{"formula": "SrPb2Te2Se", "sg": "No. 12", "xc": "HSE", "average volume per atom [Å³/atom]": 34}
{"formula": "In4AlGa3N2As6", "sg": "No. 8", "xc": "r²SCAN", "average volume per atom [Å³/atom]": 22}